First-principles data

Compound	Case	Theory	Remark	ΔEB(O 1s, initial state) with respect to the pristine-film O average [eV]	Initial-state ΔBE(O 1s) vs. the same atom without the defect [eV]
InGaZnO4 quenched into the amorphous state at 3 K ps⁻¹	O atom (bonded to 1 Ga and 2 Zn; 3.98 Å from the defect) at an O vacancy holding one H (charge +1; as H on metal; the missing O was bonded to 2 In and 1 Ga; nearest metals Ga at 1.8 Å, In at 2.0 Å, In at 2.4 Å, Zn at 3.2 Å and Zn at 3.3 Å)	r²SCAN	not checked against measurements; a learned potential made the glass; without the cell's charged background, about 0.2 eV higher per unit of positive charge; with the core hole its sign may differ	-0.48	-0.04